Compound	Space group	System	Method	Result
hexagonal-diamond Ge	P63/mmc	(11-20) surface, 10.0 Å film, hydrogen-capped	LDA	electron affinity 3.6 eV
(001)-oriented fcc nickel surface	-	8.8 Å slab	PBE	net magnetic moment 0.7 μB per atom